crystal	space group	case	theory	remark	intrinsic resistivity at 300 K [micro-ohm cm]	experiment
W₃Hf₂CN₄	P3m1, trigonal	-	r²SCAN	-	54.9	-
Al₂PtLi	Fm3̄m, cubic	-	r²SCAN	-	6.3	-
Ca2Pd	I4/mmm	-	PBEsol	-	10.2	-
A15 SnMo₃	Pm3̄n, cubic	-	PBEsol	-	17.3	-
Al₂NbTi	P4/mmm, tetragonal	-	r²SCAN	-	18.4	-
IrCuGaAl	Cmme	-	PBEsol	-	21.9	-
W₂RuN₃	Cm, monoclinic	-	PBEsol	-	45.9	-
SnIn₂CuSr	I4mm, tetragonal	lattice parameters set to SrAgIn₂Sn values	PBEsol	-	14.5	-
WMoRhPt	Pmmm	-	r²SCAN	-	16.1	-
ZnNiMg	Imma, orthorhombic	lattice parameters set to MgIrZn values	r²SCAN	-	11.5	-
PdV₂N	R3m, rhombohedral	-	PBEsol	-	22.4	-
SnPdPt₂	P4/mmm, tetragonal	-	r²SCAN	-	34.3	-
ScRhNiZn	F-43m	-	PBEsol	-	21.7	-
YRu2Ge2	I4/mmm	on the lattice of CaRu2Ge2	PBEsol	-	22.8	-
CoTa₂	I4/mcm, tetragonal	-	r²SCAN	-	48.3	-
InPdTi₆	Pm3̄, cubic	-	PBEsol	-	65.4	-
CuTaGe₂	P4/nmm, tetragonal	-	r²SCAN	doubtful	70.5	-
RuMo₂Ti	Immm, orthorhombic	-	PBEsol	-	10.3	-
SnTaTi₂	Fm3̄m, cubic	-	r²SCAN	-	37.8	-
Al₃Nb₂Hf₂	P6/mmm, hexagonal	-	PBEsol	-	61.5	-
Sr4ZnIn	P4/mmm	-	r²SCAN	-	44.0	-
WV₂Si₆	C222, orthorhombic	-	r²SCAN	-	43.7	-
La3Sb2Se	P-3m1	-	r²SCAN	-	34.5	-
AuMgBa₂	P3m1, trigonal	-	PBEsol	-	92.2	-
TiZrHfN₃	P6₃mc, hexagonal	-	r²SCAN	-	24.0	-
ordered MoGe₀.₅Si₁.₅	P4/nmm, tetragonal	-	PBEsol	-	17.9	-
rock-salt TiN	Fm-3m	+3.6% shear strain between [001] and [110]	r²SCAN	-	16.6	unstrained TiN (NaCl type, Fm-3m): resistivity = 22 μΩ cm
CuNiIn3	P3m1	on the lattice of PdNiIn3	PBEsol	-	8.5	-
SrMgPtGe2	I-4m2	-	PBEsol	-	18.1	-
Ni₂YLa₂	Cmmm, orthorhombic	-	r²SCAN	-	58.9	-
ZnMoNb₆	I4/mmm, tetragonal	-	PBEsol	-	47.9	-
Mo₂NbHfN₄	P3m1, trigonal	-	r²SCAN	doubtful	104.5	-